DFT results

* Eu2 Hg1 Ni2 [Cmmm]: r²SCAN calculated density 9.43 g/cm³, formation energy with respect to competing phases 59 meV/atom, crystal binding energy relative to isolated atoms 3.11 eV/atom, N(EF) 1.02 per eV per atom
* Ba8 Cr1 La15 O32 [R-3m]: HSE calculated density 5.58 g/cm³, formation energy with respect to competing phases 35 meV/atom
* Bi2 S2 Se1 [R-3m]: rev-vdW-DF2 calculated density 6.85 g/cm³, formation energy with respect to competing phases 35 meV/atom
* MgMoB4 [P6/mmm]: r2SCAN+rVV10 calculated density 5.02 g/cm³, formation energy with respect to competing phases 33 meV/atom, crystal binding energy relative to isolated atoms 5.83 eV/atom, N(EF) 0.16 per eV per atom
* Hf3 O12 Sc4 [P-1]: r²SCAN calculated density 6.84 g/cm³, formation energy with respect to competing phases 17 meV/atom, crystal binding energy relative to isolated atoms 7.47 eV/atom
* As2 Mn1 Sr2 [Cmc21]: r2SCAN+rVV10 calculated density 4.59 g/cm³, formation energy with respect to competing phases 30 meV/atom, crystal binding energy relative to isolated atoms 3.85 eV/atom
* Al5 In1 Sr5 [P-6m2]: r²SCAN calculated density 3.55 g/cm³, formation energy with respect to competing phases -9 meV/atom, crystal binding energy relative to isolated atoms 3.01 eV/atom, N(EF) 0.58 per eV per atom
* Bi1 O72 Ta15 Zn32 [P3]: r²SCAN calculated density 7.78 g/cm³, formation energy with respect to competing phases 36 meV/atom, crystal binding energy relative to isolated atoms 5.35 eV/atom